DFT results

tetragonal AgCuZnSiTe4 [I-4], H in an interstitial position; the study of a defect in DD-RSH-CAM (with r2SCAN's lattice and size correction); donor level below the CBM (DD-RSH-CAM): 1.28 eV; DD-RSH-CAM acceptor ionisation energy of the defect, measured from the valence band edge: 0.71 eV; depth of the deepest CTL from the closest band edge (DD-RSH-CAM functional): 0.71 eV; E_f(H_i⁺) at the VBM (DD-RSH-CAM, relative to H2 gas): 1.17 eV
monoclinic ZnInAlSnN4 [Pc], N monovacancy; a hydrogen-like model (on r2SCAN's band mass) (remark: a hydrogen-like estimate); donor level below the CBM (DD-RSH-CAM): 0.02 eV